crystal; space group; case; theory; remark; result
CdPbSbCl; P3m1; -; rev-vdW-DF2; -; enthalpy of formation -0.17 eV per atom
Sn6SSe5; C2/m; -; revPBE; doubtful: it includes the strain energy of another functional's geometry; enthalpy of formation -0.37 eV per atom
Cd2V2O7; Fd-3m; with the lattice vectors of Cd2Ta2O7; PBE; doubtful; direction-averaged hole mass m_h (harmonic mean) 0.964 m_0
Hf2Zr2S3Se5; P3m1; (0001)-plane biaxial strain: +2%; PBE+D3(BJ); -; perpendicular strain ε_⊥ along the (0001) normal -0.860 %
In6N5P; P3m1; -; r²SCAN; -; average volume per atom 17.0 Å3/atom
TiPtNi2Si4; Pm; -; PBE; doubtful: it includes the strain energy of another functional's geometry; enthalpy of formation -0.42 eV per atom
Ba2ScNbO6; Pmm2; +2.4% biaxial strain in the (010) plane, other dimensions held; CHGNet 0.3.0 (machine-learned potential); -; "energy difference ΔE with respect to the unstrained lattice 12.81 meV/atom; average in-plane stress (tensile positive) 5.622 GPa"
InAlO3; R3c; +2% (0001) biaxial strain, out-of-plane dimension fixed; HSE06@PBE; -; calculated smallest valence-to-conduction band gap at the same k-point 3.532 eV